With DFT (PBEsol), we obtain for CuNi3 [Pm-3m] a heat of formation of 0.04 eV/atom.
Calculations on Sn₅Si₃Ge₂ [R3m] with r2SCAN meta-GGA (remark: doubtful: it includes the strain energy of another functional's geometry) yield a heat of formation of 0.19 eV/atom.
With DFT (PBEsol), we obtain for BaLa2HfO6 [P21/c] a heat of formation of -3.35 eV/atom.
Calculations on Cd3Mg3S4Se2 [P3m1] with SevenNet-0 (machine-learned potential) yield a heat of formation of -0.97 eV/atom.
Calculations on NbWS₂Se₂ [Cm] with PBE+D3(BJ) yield a heat of formation of -0.89 eV/atom.
Calculations on SnSb2Te4 [R-3m] with rVV10 yield a heat of formation of -0.18 eV/atom. Measurements on SnSb2Te4 (R-3m) find a formation enthalpy of -143.6 kJ/mol (298 K, EMF measurements).
With r2SCAN meta-GGA, we obtain for MnFePdSi [F4̄3m] (remark: doubtful: it includes the strain energy of another functional's geometry) a heat of formation of -0.29 eV/atom.
Calculations on D019 WIr₃ [P6₃/mmc] with DFT-LDA (remark: doubtful: it includes the strain energy of another functional's geometry) yield a heat of formation of -0.35 eV/atom.